First-principles data

formula & symmetry & system & theory & remark & relative energy vs. P2/m ordering [meV/atom] \\
\hline
Y4AsSb2Se & Imma & Imma order with 46% unlike pairs & PET-OMat-S (machine-learned potential) & - & -0.086 \\
barium strontium cadmium telluride (Ba₂SrCdTe₄) & Cmmm & - & HSE06 hybrid DFT & - & 40.93 \\
Ba$_{2}$SrCaS$_{4}$ & No. 74 & - & DFT-LDA & doubtful: it includes the strain energy of another functional's geometry & 0.060 \\
ScZr$_{2}$NbC$_{4}$ & No. 65 & - & RPA@r2SCAN & - & -5.930 \\
CaPbSn$_{2}$Te$_{4}$ & No. 74 & Imma-ordered, unlike-pair fraction 62% & HSE03 & doubtful: it includes the strain energy of another functional's geometry & 1.996 \\
HfZrTiN3 & Cm & - & optB88-vdW & doubtful: it includes the strain energy of another functional's geometry & -7.836 \\
Ga2SeS & R3m & R3m order with 50% unlike pairs & HSE06+D3 & - & 2.081 \\
Ag$_{2}$SnBiTe$_{4}$ & No. 65 & - & WC & doubtful: it includes the strain energy of another functional's geometry & 84.45 \\
SrMgSn$_{2}$Se$_{4}$ & No. 74 & Imma-ordered, unlike-pair fraction 46% & PET-OMAD-S (machine-learned potential) & - & -0.075 \\
YScTl$_{2}$Se$_{4}$ & No. 2 & P-1 atomic arrangement & SOGGA11 & doubtful: it includes the strain energy of another functional's geometry & -2.171 \\
LiNaBi$_{2}$Te$_{4}$ & No. 74 & Imma-ordered, unlike-pair fraction 46% & DFT-LDA & doubtful: it includes the strain energy of another functional's geometry & -0.453 \\
Cr2TaNbC4 & Imma & Imma order with 62% unlike pairs & optPBE-vdW & not the ground state; doubtful: it includes the strain energy of another functional's geometry & 30.56 \\
Ni$_{2}$GaSnAl & No. 11 & - & optB88-vdW & doubtful: it includes the strain energy of another functional's geometry & 1.986 \\
SrCaSnGeSe4 & P-1 & - & HSE06 hybrid DFT & - & -22.16 \\
Mg$_{2}$ZrTaN$_{4}$ & No. 65 & - & HSEsol+SOC & doubtful: it includes the strain energy of another functional's geometry & -31.20 \\
Cd2HfZrN4 & Imma & Imma order with 46% unlike pairs & HSE06 hybrid DFT & doubtful: it includes the strain energy of another functional's geometry & 5.697 \\